Calculated properties

Compound	System	Theory	Remark	Result
α-quartz SiO₂	pair made of hydrogen at an interstitial site and a substitutional boron impurity at the silicon site, net spin moment: 1 μB for charge -1, 0 μB for charge -2	r2SCAN	one charge is never the lowest (negative U); it has rearranged away from the named sites; the pair isn't bound at some charges; such energies were too low in their lab check	vertical photoionization energy for electron emission from charge state -2 4.33 eV; vertical luminescence energy for valence-band hole capture, initial defect charge -2 2.28 eV
gaseous SO(OH)2	name: sulfurous acid	ωB97X-D3(BJ)	-	ZPE correction 0.904 eV; lowest harmonic vibrational frequency 158 cm-1; highest harmonic frequency 3759 cm-1
6-cation-layer unsupported (112) slab of anatase TiO₂ (space group I41/amd)	after adsorption of 1 HF per 29 Å² on each of the two surfaces	PBEsol on r²SCAN+rVV10 geometries	not checked against measurements	surface energy per unit area (mean of both faces, relative to the crystal and free HF at 0 K) 0.06 J/m^2; energy of adsorption on the initially bare film, per HF (negative when energetically favoured) -1.491 eV
OH/H-terminated Si(100)-(2×1) (one of each per dimer, all OH on the same side of the dimer row)	band of the symmetric Si-C stretch of CH3 bonded to Si (mixed with the symmetric Si-O stretch of O bonded to two Si; rock of CH3 bonded to Si; one mode per cell) at the reacting site after the step O-H* + SiMe3(NMe2) → O-SiMe3* + HNMe2, slab model with a cell area of 1.2 nm²	r²SCAN+rVV10	not checked against measurements; this method's intensities are noisy on Si and Ge, and weak ones by twofold or more; the product may have lower forms	infrared intensity per cell for polarization perpendicular to the surface 0.7 km/mol